DFT results

When a substitutional C impurity at the B site (CB) in Fe<sub>2</sub>AlB<sub>2</sub> in Cmmm (C doping level: 25%) is calculated with DFT-LDA, the electron spin polarization in an energy window around E<sub>F</sub> is -33.67 %, the total magnetic moment per cell is 5.604 μB and the largest on-site spin moment is 1.469 μB.

When the (010) surface of CoAgCu3 in Imm2 (7.3 Å film) is calculated with DFT (PBE), the electron spin polarization in an energy window around E<sub>F</sub> is -63.70 % and the largest on-site spin moment is 1.907 μB.

When a substitutional vanadium impurity at the Ta site in TaMoSe<sub>3</sub>Te in P3m1 (substituted fraction x = 1/4) is calculated with PBE+D3(BJ), the electron spin polarization in an energy window around E<sub>F</sub> is -7.85 %, the total magnetic moment per cell is 2.017 μB and the largest on-site spin moment is 1.180 μB.

We ran DFT (PBEsol) on a rutile vanadium dioxide(100) slab in P4<sub>2</sub>/mnm (film thickness 6.8 Å) (remark: doubtful) and found that its electron spin polarization in an energy window around E<sub>F</sub> is 76.11 %.

When a (111) thin film of Ni<sub>3</sub>Ga (~8 Å thick) is calculated with DFT (PBEsol), the electron spin polarization in an energy window around E<sub>F</sub> is -38.44 % and the largest on-site spin moment is 0.279 μB.

When the (101) surface of BaCr2As2 in I4/mmm (3.8 Å film) is calculated with DFT (PBEsol) (remark: not the ground state; doubtful), the electron spin polarization in an energy window around E<sub>F</sub> is 48.27 % and the largest on-site spin moment is 3.499 μB.

We ran AM05 on a substitutional Sn impurity at the Si site (SnSi) in L21 Co<sub>2</sub>CrSi (substituted fraction x = 1/8) (remark: doubtful: the average over energy may be far from the value at the Fermi level itself, and can even change the other way) and found that its electron spin polarization in an energy window around E<sub>F</sub> is 62.65 %.

We ran DFT-LDA on TiCo<sub>2</sub>Mn in Fm-3m and found that its electron spin polarization in an energy window around E<sub>F</sub> is 10.76 % and its largest on-site spin moment is 2.771 μB.

When the (11-20) surface of NiCu in P-6m2 (4.9 Å film) is calculated with optB88-vdW (remark: doubtful), the electron spin polarization in an energy window around E<sub>F</sub> is -56.15 % and the largest on-site spin moment is 0.441 μB.

We ran DFT (PBEsol) on the (11-20) surface of NiFe in P-6m2 (7.4 Å film) (remark: doubtful) and found that its electron spin polarization in an energy window around E<sub>F</sub> is -67.87 %.

We ran DFT (PBEsol) on an ordered FeSe<sub>0.5</sub>Te<sub>0.5</sub>(100) slab in Pmmn (film thickness 7.8 Å) and found that its electron spin polarization in an energy window around E<sub>F</sub> is -32.09 % and its largest on-site spin moment is 1.303 μB.

We ran DFT (PBE) on a cobalt(001) slab in Fd-3m (film thickness 6.0 Å) and found that its electron spin polarization in an energy window around E<sub>F</sub> is -72.35 % and its largest on-site spin moment is 1.896 μB.